Calculated properties

According to DFT (PBEsol), Co (space group Fm-3m) (in tension along [100], other stresses relaxed) (remark: past the first instability in PBEsol) has a magnetic moment per 1-atom cell at 30% tensile strain of 1.8 Bohr magnetons, a magnetic moment per 1-atom cell at 32.5% tensile strain of 1.81 Bohr magnetons, a magnetic moment per 1-atom cell at 35% tensile strain of 1.81 Bohr magnetons, a magnetic moment per 1-atom cell at 37.5% tensile strain of 1.83 Bohr magnetons, a magnetic moment per 1-atom cell at 40% tensile strain of 1.84 Bohr magnetons and a magnetic moment per 1-atom cell at 42.5% tensile strain of 1.85 Bohr magnetons.